Simulation summary

In the lab, Si3N4 (amorphous) shows an electron affinity of 2 eV. PBE predicts that β-Si3N4 (0001) (4.4 Å film) has an electron affinity of 4.59 eV.

LDA predicts that a 2D slab of ReMoS4 in C2/m, #12 (1 layer) has a work function of 4.74 eV.